Simulation summary

When CH3CH2OH adsorbed on Mo(110) precovered with 8.9 Cl per nm² (1.12 nm² cell) is calculated with optB88-vdW//rev-vdW-DF2 (remark: the same calculation in rev-vdW-DF2 missed its lab check on clean surfaces; it binds differently on the clean surface), the shift in adsorption energy vs. the clean surface (positive if weaker) is 0.62 eV.
When an aluminum–yttrium defect pair (AlHf–YHf) in orthorhombic hafnium oxide HfO2 [Pca21, orthorhombic] (charge -1, spin 1/2, about C1 symmetry, nucleus: Al with 6 O at 1.90 to 2.04 Å, part of the defect, 1.9 Å from the atom with the most spin) is calculated with r2SCAN on HSE06 geometries (remark: this charge is never the stable one; the electron may be partly the host's own; the isotropic part lacks core polarization), the isotropic ²⁷Al HFCC is -27.5 MHz and the b(²⁷Al) = (A∥ − A_iso)/2 is 0.76 MHz.
When Ge-doped anatase TiO2 (I41/amd) with 3.12% of the Ti sites substituted (9.1×10²⁰ cm⁻³) (periodic array of neutral dopants, at the undoped r2SCAN lattice, no spin-orbit coupling) is calculated with DFT-r2SCAN (remark: not checked against measurements), the conduction band velocity renormalization v/v_undoped at the nominal Fermi level for one electron per dopant (corrected for Brillouin-zone folding) is 0.97, the fraction of spectral weight remaining in the unfolded conduction band at the one-electron-per-dopant filling level is 92 %, the Ge character of the CB (at EF for 1 e⁻ per dopant) is 0.0 % and the wavefunction weight of the undoped conduction band on the replaced atom, at the nominal Fermi level for one electron per impurity atom is 3.0 %.
When the splitting of surface-bound MoF5 into adsorbed MoF4 and one fluorine adatom on the silicon-terminated (110) face of Mo3Si precovered with 17.7 molybdenum atoms per square nanometer (1.35 nm² cell) is calculated with RPBE//rev-vdW-DF2 (remark: further bonds break past the saddle), the transition-state energy relative to the gas-phase reactant is -4.38 eV.
When the band of the bend of SiH bonded to three Si (12 modes per cell) at the reacting site before the step Si-H* + Ru(EtCp)(dmpd) → Si-Ru(EtCp)* + Hdmpd (dmpd = 2,4-dimethylpentadienyl) on Si(100)-(2×1) with the dangling bond of each dimer atom saturated by H (1.2 nm² cell) is calculated with r2SCAN+rVV10, the harmonic wavenumber of the lowest mode in the band is 597 cm^-1 and the maximum harmonic wavenumber among the band's modes is 639 cm^-1.
We ran r2SCAN+rVV10 on a 6-atom Pd cluster on β-Si3N4(10-10) with 4.5 NH2 and 4.5 NH per nm² (lowest heaped or upright form) (remark: an atom lies within the surface) and found that its shortest Pd-Pd distance in the cluster is 2.53 angstrom, its distance to the nearest surface N atom is 2.19 angstrom, its Σq_Bader over the cluster atoms is -0.30 e, its net spin magnetisation of the cluster by Hirshfeld partitioning is 1.9 μ_B and its adhesion energy from a single-point free-cluster reference at the supported geometry (positive if bound) is 4.36 eV.
When an In atom (neighbours O at 2.08, 2.11, 2.14, 2.17 and 2.21 Å; nearest metal Zn at 3.00 Å; 2.44 Å from the defect) at an O vacancy (charge +2; the missing O was bonded to 3 In and 1 Zn; nearest metals Zn at 2.2 Å, In at 2.4 Å, In at 2.5 Å, In at 2.6 Å and In at 3.0 Å) in amorphous In-Ga-Zn-O (In:Ga:Zn = 5:1:3) is calculated with HSE06 ΔSCF on r2SCAN geometries (remark: not checked against measurements; a learned potential made the glass; without the cell's charged background, about 0.2 eV higher per unit of positive charge), the In 3d core-level shift (CLS) from the mean In binding energy in the pristine film is 0.59 eV.
When a regular Ga–O bond near the SiO2/GaN interface on the polar faces (0.0 Å into the GaN from interface 1, the Ga face, (0001), of GaN against SiO2, total charge 0, reaction: Ga-O + H2O → Ga-OH + H-O) is calculated with DFT-HSE06 (remark: one path at one site in one model; the end is hardly a minimum; not checked against measurements), the energy of the transition state relative to the final state is 0.00 eV and the reaction energy, ΔE is 0.13 eV.